Compound; Space group; Case; Functional; Remark; CBM effective mass [mₑ]; experiment
BaSiV₂O₈; No. 164; -; r²SCAN; doubtful; 2.93; -
cesium thallium chloride Cs₂TlCl₅; No. 107; -1.5% uniaxial strain parallel to [110]; LDA; -; 0.44; -
Sc₂AlBN₄; No. 6; -; r²SCAN; -; 1.42; -
strontium orthovanadate (Sr₃V₂O₈); No. 166; -0.75% uniaxial strain parallel to [11̄00]; GGA-PBEsol; doubtful; 1.98; -
CdMnSe2; Cm; +1.6% biaxial strain in the (001) plane; mBJ; -; 0.26; -
indium aluminum phosphide InAlP₂; No. 156; -; r²SCAN; -; 0.36; -
ScY₂AlGaN₅; No. 8; -; GGA-PBEsol; doubtful; 1.01; -
C₁₂H₁₂S₄; No. 14; -; rVV10; doubtful: the cell isn't fully relaxed; 2.79; -
Zn₂Sb₂O₇; No. 12; -1.2% uniaxial strain parallel to [001]; AK13; -; 0.38; -
K₂SeCl₂Br₄; No. 87; -; GGA-PBEsol; -; 0.50; -
Ge₂H₆O₂S; No. 63; -; TPSS; -; 0.82; -
fcc Ar; Fm-3m; at 4 GPa; r2SCAN+D3(BJ); -; 0.48; Ar (solid, Fm-3m) at ambient pressure: electron mass = 0.5 m_e (from Wannier series of Xe impurity, impurity exciton spectra)
C10H24Cu2N4O8; P-1; at 1 GPa; r2SCAN+D3(BJ); "not the ground state; doubtful: two programs disagree under rVV10"; 4.94; -
hafnium zirconium oxide HfZr₃O₈; No. 12; with the lattice vectors of HfTi₃O₈; GGA-PBEsol; doubtful: a control may not isolate what it is meant to, or may not be quite as described; 0.64; -
cesium silver copper telluride Cs₂AgCuTe₂; No. 187; -; AM05; -; 0.10; -
Ca₂TeF₂; No. 164; -; HSE06; -; 0.53; -
BaTl₂Se₂O₈; No. 166; -; HSE06; -; 0.89; -
C₆H₈O₄; No. 1; (010) biaxial strain, ε = +2.4%; SCAN+rVV10; doubtful; 2.91; -
cadmium manganese sulfide CdMnS₂; No. 8; -; GGA-PBEsol; -; 0.26; -
MgZn5Se2Te4; P3m1; -; r²SCAN; -; 0.15; -
CNH₆F; No. 160; -; HSE06+D3; -; 0.91; -
copper mercury scandium telluride CuHgScTe₃; No. 8; -; GGA-PBEsol; doubtful; 0.80; -
Al₂SSe₂; No. 9; -; GGA-PBEsol; -; 0.22; -
Ga2Al5Sb7; R3m; +2% biaxial strain in the (0001) plane; r²SCAN; -; 0.12; -
lanthanum bismuth aluminum oxide LaBiAl₂O₆; No. 123; -; r2SCAN+rVV10; -; 0.43; -
BaSrGeAs₂; No. 4; (001) biaxial strain, ε = +1.5%; GGA-PBEsol; -; 0.47; -
NiAs-type barium monoxide; -; pressurized to 16 GPa; r²SCAN; -; 0.47; BaO (phase not stated) at ambient pressure: electron mass = 0.86 m_e (500 to 700 K, polaron, Hall mobility)
tetrabromosilane (SiBr₄); No. 217; pressurized to 1 GPa; HSE06+D3; doubtful: two programs disagree under rev-vdW-DF2; 1.03; -
Al₃B₂As₅; No. 44; -; GGA-PBEsol; -; 0.30; -
RnF₃; No. 14; with the lattice vectors of XeF₃; r2SCAN+D3(BJ); -; 1.38; -
Mg6Te5Se; C2/m; -; WC; doubtful; 0.21; -
high-temperature hexagonal barium monoaluminate; -; under biaxial strain of +2.4% in the (0001) plane, other dimensions fixed; GGA-PBEsol; -; 0.42; -